| compound | space group | method | remark | formation energy from the elements [eV/atom] |
|---|---|---|---|---|
| BiBr4CdCl2In | C2 | hybrid DFT (HSE06) | - | -0.97 |
| CaBr2Cl2 | P-1 | DFT (r2SCAN) | - | -1.59 |
| C4CuGaNP3 | R3m | r2SCAN+D3(BJ)-ATM | - | 0.87 |
| Ag2Co3Ru3 | P3m1 | hybrid DFT (HSE06) | not the ground state; doubtful | 0.22 |
| La3Tl2Ga | P-3m1 | PET-MAD-S 1.6 (machine-learned potential) | - | -0.54 |
| AlGaPtRu | F-43m | DFT (LDA) | - | -0.67 |
| Sn2Cd3Se2Te3 | R3m | DFT-PBEsol | - | -0.35 |
| ordered In0.75Al0.25P0.75Sb0.25 | Pmm2 | hybrid DFT (HSE06) | - | -0.34 |
| Nb4Pd | C2/m | hybrid DFT (HSE06) | - | -0.12 |
| ordered Zr0.25Ti0.75Au | P4mm | DFT (r2SCAN) | - | -0.49 |
| BiOS | I4/mmm | SevenNet-0 (machine-learned potential) | - | -0.82 |
| B2O6SrY | R-3 | DFT (r2SCAN) | - | -2.93 |